Calculated properties

According to DFT-r2SCAN, an additional strontium atom in the amorphous InGaZnO4 matrix (total charge +2, sample mean over the set of cells) (remark: a learned potential made the glass) has a Bader charge of Sr at the transition state of migration of 1.58 e, a total magnetic moment at the transition state of migration of 0 μ_B, a nearest-neighbor distance of Sr at the transition state of migration of 2.25 angstrom and a distortion energy of the amorphous matrix at the saddle point for migration of 4.17 eV.

According to DFT-r2SCAN, an In atom (bonded to 5 O; 3.83 Å from the defect) at interstitial H (charge +1; as a hydroxyl; nearest metals In at 2.5 Å, In at 2.7 Å, In at 2.8 Å, Zn at 2.8 Å and In at 2.9 Å) in amorphous In-Ga-Zn oxide (In:Ga:Zn = 2:1:2) (remark: such values missed their lab check, which had only other elements; a learned potential made the glass; includes a lasting rearrangement of the glass) has a ¹¹⁵In C_Q of -77 MHz and a quadrupole asymmetry parameter η of 0.77.

According to DFT-r2SCAN, an extra Sc atom in amorphous Si3N4 (charge +1, Fermi level at mid-gap, mean over cells' lowest sites) (remark: not checked against measurements; a learned potential made the glass; the guest binds to a flaw of the glass in some cells; the glass settled further in some cells) has a solution energy with bulk scandium as the reference state of -1.94 eV and an incorporation energy relative to an isolated Sc atom of -5.95 eV.

At the r2SCAN+rVV10 with HSE06 band edges level, the N_i defect in tetragonal tin monoxide (under the most favourable growth conditions for the dopant, Δμ_N = -1.03 eV relative to the elemental phase) (remark: an unsure finite-size correction; a lower state may be missing; not checked against measurements) shows a defect formation energy ΔHD,q (q = -1, EF = EV) of 2.95 eV and a midgap formation energy of 2.82 eV.

According to DFT-r2SCAN, wurtzite AlN doped with Hf (12.5% of cation sites), charge-compensated by cation vacancies (4.17% of cation sites) (fully relaxed, single Al40Hf6N48 SQS) (remark: the same calculation in r2SCAN+rVV10 missed its lab check) has a thickness coupling coefficient kt² of 15.0 %.

At the HSE06 (relaxed in HSE06) level, N on O's site in amorphous Ga2O3 (at an O site originally bonded to Ga at 1.83 Å, Ga at 1.93 Å, Ga at 1.95 Å) (remark: a learned potential made the glass; not checked against measurements, and a related check on crystals missed; one site in one model) shows an effective electron–electron correlation energy U of -0.45 eV.

According to DFT-r2SCAN, calcium-doped wurtzite ZnO (16.7% of cation sites) (single-domain, fully relaxed Zn40Ca8O48 supercell, one special quasi-random structure) (remark: not checked against measurements) has a C11 of 185 GPa, a C12 of 118 GPa, a C13 of 106 GPa, a C33 of 158 GPa and a C44 of 36 GPa.

According to r2SCAN+rVV10, lutetium-doped wurtzite GaN (16.7% of cation sites) ((0001) growth plane, -2% biaxial strain, one quasi-random Ga40Lu8N48 simulation cell, free of domain walls) (remark: this method missed its lab check) has an effective piezoelectric coefficient d33,f of a clamped film along the film normal of 2.40 pm/V.

According to rev-vdW-DF2, C6H6/Mo(110) (slab cell with a surface area of 1.12 nm²) has a Φ at 0.9 adsorbates per nm² of 4.17 eV, an average QTAIM (Bader) charge per adsorbate at 0.9 nm⁻² of -0.90 e, a Φ at 1.8 adsorbates per nm² of 3.76 eV, an average QTAIM (Bader) charge per adsorbate at 1.8 nm⁻² of -1.00 e, a Φ at 2.7 adsorbates per nm² of 3.42 eV and an average QTAIM (Bader) charge per adsorbate at 2.7 nm⁻² of -1.18 e.

At the scalar-relativistic PBE0 level, a two-atom system of uncharged P and Fe in free space (lowest state identified, atoms colliding head-on, vs. initial relative kinetic energy) (remark: not checked against measurements) shows a distance of closest approach at 1 eV of 1.619 angstrom, a distance of closest approach at 3 eV of 1.526 angstrom, a distance of closest approach at 10 eV of 1.349 angstrom, a distance of closest approach at 30 eV of 1.134 angstrom, a distance of closest approach at 100 eV of 0.885 angstrom and a distance of closest approach at 300 eV of 0.681 angstrom.

According to DD-r2SCAN, a Tc-on-Ga substitution in hexagonal gallium mononitride (in its lowest form at each charge) (remark: not checked against measurements) has a ΔV_rel (q = +2, EF = EV) of 4.7 Å^3, a trace of the relaxation volume tensor for q = +2, EF at the CBM of 16.7 Å^3, a slope of defect formation energy vs. (001) biaxial tensile strain, charge state +2, Fermi level at VBM of -171 meV/% and a dE_f/dε (uniaxial stress ∥ [100], tensile ε > 0, q = +2, EF = E_VBM) of -58 meV/%.

At the r2SCAN+rVV10 level, a short-circuited NbN(111)/Al0.67Sc0.33N(0001)/NbN(111) capacitor with a wurtzite film and N-terminated electrodes (abrupt-interface single-domain slab with 8 cation planes, minority cations forming ordered zigzag chains, film lattice imposed in plane on NaCl-structure NbN, polarization directed toward higher plane numbers) (remark: not checked against measurements; the electrode is strained by up to 5.0%; an electrode reconstructed) shows an average cation charge from Bader analysis in cation layer 7 of 2.23 e and an average cation charge from Bader analysis in cation layer 8 of 2.24 e.

At the r2SCAN+rVV10 level, a single Bi adatom on suspended graphene with a six-atom vacancy formed by removing one hexagonal ring (initial adsorption site, periodic layer of 66 atoms per supercell) shows a work function of the atom-bearing side of 4.41 eV.

At the PBEsol ΔSCF on r2SCAN+rVV10 geometries level, a surface Hf atom (bonded to 6 O, and to Cl of the adsorbate; 1.6 Å below the adsorbate-free surface's top heavy atom; one of 2 alike) beside intact adsorbed AlCl3 on hydroxyl-covered monoclinic HfO2(-111) with OH densities of 2.3 nm⁻² (terminal) and 2.3 nm⁻² (bridging) (areal coverage of 0.76 per square nanometer) (remark: its lab check passed, but had no case like this; its calibration, in a metal, may not carry over; less sure for a transition metal in a compound) shows a Hf 4f7/2 core-level binding energy (CLBE, from the surface's pre-adsorption vacuum level, aligned to one measured peak) of 21.17 eV.

At the RPBE//rev-vdW-DF2 level, CH4(ads) → CH3(ads) + H(ads) on HfN(100) with mixed Hf/N termination (remark: not checked against measurements; the program warned about an electronic state) shows a reaction energy with each species adsorbed separately of -0.30 eV.

According to RPBE//rev-vdW-DF2, the loss of one H atom from adsorbed CCHCHC to the Rh(211) surface, leaving CCHCC* and H* (remark: not checked against measurements) has a reaction energy with each species adsorbed separately of 0.71 eV.

At the optB88-vdW//rev-vdW-DF2 level, the reaction SiI* → I* + Si* on Si-terminated C49-TiSi2(021) (axes a < c < b) (remark: not checked against measurements) shows a reaction energy with each species adsorbed separately of -0.33 eV.

At the DFT-PBEsol level, polar orthorhombic (Pca21) Hf0.5Zr0.5O2 with La on 6.25% of the cation sites, Al on 6.25% of the cation sites and compensating vacancies on 3.12% of the O sites (stress-free, one quasi-random Hf14Zr14La2Al2O62 cell, uniform polarization reversal with the polar and spacer layers swapping roles) (remark: the same calculation in r2SCAN+rVV10 missed its lab check; the polar phase is strongly distorted; includes an atom's hop to another site; real films switch at far lower fields) shows an ideal coercive field from the steepest point of the switching energy profile, forward of 4.4 MV/cm and an ideal coercive field from the steepest point of the switching energy profile, backward of 4.4 MV/cm.

At the rev-vdW-DF2 level, single Pd atom on freestanding 1H-NbS2 monolayer with one S vacancy in the top S layer (at the transition state for crossing the sheet) shows a sheet deformation energy of 3.09 eV.

According to ωB97M-V/C-PCM//B3LYP-D4, the aqueous cleavage of the Si-Si bond of SiH2(OH)-SiF3 (a cluster model of silicon) by water (3 further explicit waters, in pure water, associative path) (remark: this method missed its lab check) has a free energy of the pre-reaction complex with respect to the isolated reactants at 25 °C of 13.6 kJ/mol, a G_rel of the 1st intermediate (adduct, T = 25 °C, referenced to separated reactants) of 28.8 kJ/mol, a ΔG of the second intermediate vs. separated reactants (adduct, 25 °C) of 57.5 kJ/mol, a G(Int3) − G(separated reactants) at 25 °C (Int3: bond cleaved, new group on the centre) of 35.3 kJ/mol and a ΔGPC relative to isolated reactants (T = 25 °C) of -98.9 kJ/mol.

At the DFT-HSE06 level, the Ge_N defect in beta-silicon nitride [P6_3/m] (charge -2, spin 1/2, on the N site with 3 Si at a mean 1.74 Å, about Cs symmetry, nucleus: N with 3 Si at 1.67 to 1.83 Å, 1.83 Å from the atom with the most spin, mean of 2 alike) (remark: this charge is never the stable one) shows an isotropic ¹⁴N hfcc of 65.7 MHz, a ¹⁴N anisotropic hyperfine constant b (A∥ = a + 2b) of 3.74 MHz, a ¹⁴N quadrupole coupling constant e²qQ/h of -1.79 MHz, a η of 0.40, a Voronoi spin population of the atom of 0.101 electrons and a l = 0 projected spin population in the atom's PAW sphere of 0.021 electrons.

According to rev-vdW-DF2, SiCl₂CH₃* → SiClCH₃* + Cl* on Ru/Si-terminated RuSi(110) with the CsCl structure (remark: this method missed its lab check) has an ETS − EIS, with the adsorbed reactant as initial state of 0.69 eV.

At the ωB97M-V/C-PCM//B3LYP-D4 level, breaking of the Si–O bond in the SiO2 model compound Si(OSiH3)2F-OSiH3 by HF combined with HCl under aqueous conditions (3 extra explicit H2O, [preassociated etchant] = 1 M, associative mechanism) (remark: this method missed its lab check; in ωB97M-V/SMD it lies below a neighboring minimum, so is no barrier from that side) shows a ΔG‡ for Si-O bond cleavage via TS3 measured from the separated reactants at 25 °C of 45.0 kJ/mol.

According to RPBE on rescaled rev-vdW-DF2 geometries, F in place of one Si atom 2.5 Å below the Si-terminated tetragonal WSi2(112) surface (remark: the same calculation in rev-vdW-DF2 missed its lab check on pure metals; metastable, as the impurity lies over 1 eV lower away from the site) has an E_sub (F from HF(g) − ½H2(g), Si to Si(s)) of 3.65 eV and a segregation energy relative to the equivalent site 4.4 Å below the surface (negative if this site is favored) of -0.10 eV.